Calculated properties

| compound | case | theory | remark | result |
|---|---|---|---|---|
| bare Al(111) slab | C atom (bonded to 3 F and C; one of 2 alike) of intact adsorbed hexafluoroacetylacetone (enol), coverage 0.91 per nm² | RPBE ΔSCF on r²SCAN+rVV10 geometries | not checked against measurements | core-level C 1s binding-energy shift (relative to C bonded to 3 F and C in gaseous Hhfac, a mean over 2 such atoms, after adding the adsorbate-free surface's work function) -2.77 eV |
| bare RuAl(110) | C atom (bonded to H and 2 C, and to Ru of the surface; one of 3 alike) of intact adsorbed CoCp2, coverage 1.00 per nm² | r²SCAN ΔSCF on r²SCAN+rVV10 geometries | not checked against measurements; partly dissociated, with a bond stretched by over 18%; may be in another magnetic state; at best metastable, as a reacted form is lower | E_B(C 1s) + Φ(adsorbate-free surface) − E_B(C 1s of C bonded to 4 H in gas-phase CH4) -2.18 eV; C 1s binding-energy shift excluding final-state relaxation, with the pre-adsorption surface work function added (reference: C bonded to 4 H in gas-phase CH4) 2.05 eV; final-state (FS) term of the C 1s CLS (ref. C bound to 4 H in CH4 gas, adsorbate-free surface WF added) -4.23 eV |
| α-cristobalite SiO2(101) with 4.9 single silanols per nm² | C atom (in CH5GaN; bonded to 3 H and Ga) of the adsorbed product of the step O-GaMe2* + NH3 → O-GaMe(NH2)* + CH4 (earlier: GaMe3 binds at O-H and loses Me as CH4), coverage 0.61 per nm² | HSE06 ΔSCF on r²SCAN+rVV10 geometries | not checked against measurements; the product may have lower forms | C 1s BE shift relative to C coordinated to 3 H and one Ga in trimethylgallium (TMG) vapor 0.42 eV |
| (001)-oriented anatase TiO2 after surface hydroxylation (4.7 × 10¹⁴ terminal OH groups/cm²) | C atom (in C9H21O3Ti; bonded to H, O and 2 C; one of 3 alike) of the adsorbed product of the step O-H* + Ti(OiPr)4 → O-Ti(OiPr)3* + iPrOH, coverage 0.78 per nm² | r²SCAN ΔSCF on r²SCAN+rVV10 geometries | not checked against measurements; the real surface's full reconstruction is left out; the product may have lower forms | core-level C 1s binding-energy shift (relative to C bonded to H, O and 2 C in gaseous Ti(OiPr)4) -0.44 eV; initial-state part of the C 1s shift (relative to C bonded to H, O and 2 C in gaseous Ti(OiPr)4) 0.58 eV |
| pristine (010) facet of Pnma NiSi (smallest lattice constant b) | C atom (bonded to 3 F, and to Si of the surface) of intact adsorbed CF3, coverage 0.89 per nm² | r²SCAN ΔSCF on r²SCAN+rVV10 geometries | not checked against measurements; the thin slab distorts; the surface is metastable, as it has a lower form; at best metastable, as a reacted form is lower | E_B(C 1s) + Φ(adsorbate-free surface) − E_B(C 1s of C bonded to 4 H in gas-phase CH4) 4.10 eV; C 1s binding-energy shift excluding final-state relaxation, with the pre-adsorption surface work function added (reference: C bonded to 4 H in gas-phase CH4) 6.99 eV; final-state (FS) term of the C 1s CLS (ref. C bound to 4 H in CH4 gas, adsorbate-free surface WF added) -2.89 eV |
| (0001)-oriented β-Si3N4 with surface concentrations of 6.0 × 10¹⁴ OH/cm² and 6.0 × 10¹⁴ NH/cm² | C atom (bonded to 3 H and C; C-C 1.54 Å) of intact adsorbed AlEt3, coverage 0.67 per nm² | PBEsol ΔSCF on r²SCAN+rVV10 geometries | not checked against measurements; the surface is metastable, as it has a lower form | carbon 1s core-electron binding energy shift (ΔCEBE) relative to the C site bonded to 3 H and one C in gaseous Al(C2H5)3 -1.19 eV |
| monoclinic ZrO2(-111) hydroxylated to 4.5 bridged OH groups/nm² | C atom (bonded to 3 H and O; one of 3 alike) of intact adsorbed Si(nPr)(OMe)3, coverage 0.75 per nm² | r²SCAN ΔSCF on r²SCAN+rVV10 geometries | not checked against measurements; a bond of the surface opens | core-level C 1s binding-energy shift (relative to C bonded to 3 H and O in gaseous Si(nPr)(OMe)3, a mean over 3 such atoms) -0.47 eV; initial-state part of the C 1s shift (relative to C bonded to 3 H and O in gaseous Si(nPr)(OMe)3, a mean over 3 such atoms) 0.81 eV; final-state (screening) part of the C 1s shift (relative to C bonded to 3 H and O in gaseous Si(nPr)(OMe)3, a mean over 3 such atoms) -1.28 eV |
| hydroxylated wurtzite ZnO(0001) (5.6 bridging OH/nm²) | C atom (in C4H10Al; bonded to 3 H and C; 1.5 Å above the adsorbate-free surface's top heavy atom) of reacted AlEt3 (split into C4H10Al (on O) and C2H5 (on Zn)), coverage 0.92 per nm² | r²SCAN ΔSCF on r²SCAN+rVV10 geometries | not checked against measurements; the slab has an unscreened polarization field; other products may be lower | carbon 1s core-electron binding energy shift (ΔCEBE) relative to the C site bonded to 3 H and one C in gaseous Al(C2H5)3 -2.22 eV; ΔE_i of the C 1s level w.r.t. C bonded to 3 H and C in gaseous AlEt3 -0.76 eV; CLS_FS of C 1s with respect to C bonded to 3 H and C in gaseous AlEt3 -1.46 eV |